r²SCAN+D3(BJ)-ATM run on GeMg2Se4 [Fd-3m, cubic], at 3 GPa finished: cell volume per atom = 21.8 Å³ per atom
r²SCAN run on As2BaLi4 [R-3m, rhombohedral] finished: cell volume per atom = 20.5 Å³ per atom